First-principles data

Ag2SSeTe2Y2 [Cm, monoclinic] by r2SCAN meta-GGA => alloy formation enthalpy from the R-3m parent compounds YAgSeTe and YAgSTe 8.716 meV atom⁻¹
Hf3SnSe8 [P2/m], sheet, 1 layer by HSE06+D3 => EA 5.67 eV